First-principles data

crystal & space group & system & functional & remark & result \\
\hline
coherent epitaxial film of Al0.25Ga0.75As on the (001) surface of GaAs & - & As atom (bonded to 1 H at 1.53 Å, 1 Al at 2.47 Å and 2 Ga at 2.47 Å; bonded to the added H; 4.7 Å into the Al0.25Ga0.75As from the interface) at interstitial H (charge +1; 5.6 Å into the Al0.25Ga0.75As from the interface) in a stack & HSE06 ΔSCF & atoms' shifts narrowly missed their lab check; one small model of the interface; the alloy is an ordered stand-in & core-level As 3d binding-energy shift (relative to the same atom without the defect) 0.97 eV \\
zinc-blende gallium monoarsenide & F-43m & Os replacing Ga (Os_Ga), charge +1, atom: As with 1 Os at 2.37 Å and 3 Ga at 2.50 Å, 2.4 Å from the defect & r²SCAN ΔSCF & such values missed their lab check; one k-point can split like atoms by about 0.3 eV & core-level As 3d binding-energy shift (relative to the perfect crystal) 0.37 eV; initial-state part of the As 3d shift (relative to the perfect crystal) 0.49 eV; final-state (screening) part of the As 3d shift (relative to the perfect crystal) -0.12 eV \\
Al2O3 on the As-terminated In0.5Ga0.5As(001) surface & - & As atom (bonded to 1 H at 1.51 Å, 1 Al at 2.45 Å, 1 Ga at 2.53 Å and 1 In at 2.66 Å; bonded to the added H; 1.4 Å into the In0.5Ga0.5As from the interface) at a regular As-As bond with added 2 H (charge +2; 1.1 Å into the In0.5Ga0.5As from the interface) in a stack & PBEsol ΔSCF on HSE06 geometries & atoms' shifts narrowly missed their lab check; one small model of the interface; the alloy is an ordered stand-in; atoms move off their sites & core-level As 3d binding-energy shift (relative to the same atom without the defect) 0.67 eV; initial-state part of the As 3d shift (relative to the same atom without the defect) 0.39 eV; final-state (screening) part of the As 3d shift (relative to the same atom without the defect) 0.28 eV \\
HfO2 on the In-terminated InAs(001) surface & - & As atom (bonded to 1 Si at 2.42 Å and 3 In at 2.67 to 2.74 Å; bonded to the added Si; 1.9 Å into the InAs from the interface) at an In dangling bond (backed by two As and one O) with Si in place of the In (charge +1; spin moment 1 μB; 0.1 Å into the InAs from the interface) in a stack & PBEsol ΔSCF on HSE06 geometries & atoms' shifts narrowly missed their lab check; one small model of the interface; the mean of any spin-split line & core-level As 3d binding-energy shift (relative to the same atom without the defect) 0.16 eV \\